Within HSE06 on r2SCAN geometries, an O atom (bonded to 1 In, 1 Ga and 1 Zn at 1.89 to 2.02 Å) in amorphous InGaZnO4 (defect-free, quenched sample 7) (remark: such values missed their lab check; a learned potential made the glass) is found to have a ¹⁷O quadrupole coupling constant (C_Q) of 5.13 MHz.